{"formula": "Ag at the Σ7 (321)[-111] symmetric tilt grain boundary in fcc Cu", "case": "one solute atom per 0.96 nm²", "xc": "r²SCAN", "remark": "only its sign was checked against measurements", "Rice-Wang change in work of separation per solute atom, solute left in its as-cleaved position (negative if embrittling) [eV]": -0.02, "change in work of separation per area, solute retained at the site exposed by cleavage [J/m2]": 0.00}
{"formula": "fluorine at the Σ9 (114)[11̄0] symmetric tilt grain boundary in bcc molybdenum", "case": "one solute atom per 0.84 nm²", "xc": "r²SCAN", "remark": "only its sign was checked against measurements", "Rice-Wang ΔW_sep per solute, most favorable free-surface site on either side of the fracture (< 0 embrittling) [eV]": -3.02, "change in work of separation per unit area (solute at its most stable site on either fracture surface) [J/m2]": -0.57}